{"compound": "(0001) V₂WMo₂ surface", "space_group": "R3̄m", "system": "4.4 Å thick film", "method": "HSE06", "calculated E_g [eV]": 0.00}
{"compound": "(110) Rh₄Pt₅Zn surface", "space_group": "P4/mmm", "system": "5.8 Å thick film", "method": "HSE06", "calculated E_g [eV]": 0.00}
{"compound": "SrRuOsO6", "space_group": "P312", "system": "(11-20) surface, 5.3 Å film", "method": "HSE06", "calculated E_g [eV]": 1.64}
{"compound": "Ge₂O₃", "space_group": "R3̄", "method": "HSE06", "calculated E_g [eV]": 3.84}
{"compound": "Ta₅Te₂", "space_group": "I4/mmm", "method": "r²SCAN+D3(BJ)-ATM", "calculated E_g [eV]": 0.00}
{"compound": "Mg4PdBi", "system": "(001) film, about 10 Å thick (on the ordered crystal's own axes), with In for the outermost Mg", "method": "HSE06", "calculated E_g [eV]": 0.00}
{"compound": "Ta2NbO6", "space_group": "P42/mnm", "method": "HSE06", "calculated E_g [eV]": 0.00}
{"compound": "Mg₈CuAuO₁₀", "space_group": "P4/m", "method": "PBEsol", "calculated E_g [eV]": 0.00}
{"compound": "Y₆NiSiGe", "space_group": "P6̄", "method": "HSE06", "calculated E_g [eV]": 0.00}
{"compound": "(001) Ta₁₀W surface", "space_group": "C2/m", "system": "12.3 Å thick film", "method": "HSE03", "calculated E_g [eV]": 0.00}
{"compound": "(001) Sr₂PdIn₂ surface", "space_group": "C2/m", "system": "11.0 Å thick film", "method": "PBEsol", "calculated E_g [eV]": 0.00}
{"compound": "NaSmSe₂", "space_group": "R3̄m", "method": "optPBE-vdW", "calculated E_g [eV]": 0.00}